[PBEsol on rescaled r2SCAN geometries] AuSn (space group P63/mmc), cleavage on the (0001) plane, NiAs-type structure, cut between atomic planes 1.40 Å apart, with Sn outermost on one side and Au on the other (remark: not checked against measurements; the clean faces are a reconstruction, which may need heat to form): relaxed W_sep (1×1 cell, total for the two surfaces) = 1.465 J m⁻²
[r²SCAN] AlTi2N (space group P63/mmc), decohesion between adjacent (10-10) planes, MAX-phase structure, a corrugated cut whose sides interlock by 0.86 Å, with Al outermost on both sides (remark: not checked against measurements): relaxed W_sep (1×1 cell, total for the two surfaces) = 3.74 J m⁻²
[RPBE on rescaled r2SCAN geometries] ruthenium (space group P63/mmc), decohesion between adjacent (11-22) planes, interlayer spacing 1.14 Å at the cleavage plane (remark: not checked against measurements): relaxed W_sep (1×1 cell, total for the two surfaces) = 5.83 J m⁻², sum of the unrelaxed surface energies of the two cleavage faces (γ_1 + γ_2) = 6.10 J m⁻², peak cohesive stress in unrelaxed cleavage, approximated by the stress at r2SCAN's peak-stress opening = 38.9 GPa
[HSE06 on r2SCAN geometries] scandium nitride (space group Fm-3m), decohesion between adjacent (211) planes, cleaved with a step, in-plane cell dimensions 6.36 × 7.79 Å (remark: not checked against measurements; may depend on the slab's thickness): ideal work of separation to form two relaxed surfaces in the most favorable configuration found with r2SCAN = 5.55 J m⁻²
[r2SCAN+rVV10 on r2SCAN geometries] Ir (space group Fm-3m), cleavage through a sheet of Y on Ir sites in the (111) plane, 3.91 Y per nm² or 1 per 4 primitive cells of the plane, neutral cell, cut between atomic planes 2.22 Å apart (remark: not checked against measurements): relaxed work of separation W_sep (both surfaces combined) = 4.69 J m⁻²
[r2SCAN+rVV10 on r2SCAN geometries] titanium carbide (space group Fm-3m), decohesion between adjacent (210) planes, interlayer spacing 0.97 Å at the cut, mixed Ti/C termination on both faces (remark: not checked against measurements; may depend on the slab's thickness): relaxed W_sep (1×1 cell, total for the two surfaces) = 6.29 J m⁻²
[HSE06 on r2SCAN geometries] BP (space group F-43m), cleavage on the (111) plane, cut between atomic planes 1.96 Å apart, with B outermost on one side and P on the other (remark: not checked against measurements; may be of another magnetic state; may depend on the slab's thickness): relaxed W_sep (1×1 cell, total for the two surfaces) = 5.45 J m⁻²
[r²SCAN] Al3Ni2 (space group P-3m1), decohesion between adjacent (10-10) planes, D513 structure, cut between atomic planes 1.16 Å apart, with Al outermost on one side and Ni and Al on the other, reconstructed in a cell of 6.30 × 6.30 Å at 101° (remark: not checked against measurements): ideal work of separation to form two relaxed surfaces in the most favorable configuration found with r2SCAN = 3.86 J m⁻²
[PBEsol on rescaled r2SCAN geometries] rhodium (space group Fm-3m), cleavage fracture on a (111) plane decorated with Ir_Rh substitutional defects, Ir areal density 4.0 nm⁻², i.e. 1 per 4 in-plane primitive cells, uncharged cell, interlayer spacing 2.19 Å at the cut (remark: not checked against measurements): relaxed work of separation W_sep (both surfaces combined) = 4.98 J m⁻²
[PBEsol on rescaled r2SCAN geometries] silicon carbide (space group P63mc), decohesion between adjacent (10-10) planes, 6H polytype, a cut that shares one atomic plane's atoms between the two sides, with Si and C outermost on both sides (remark: not checked against measurements; may be of another magnetic state; may depend on the slab's thickness): relaxed W_sep (1×1 cell, total for the two surfaces) = 6.83 J m⁻²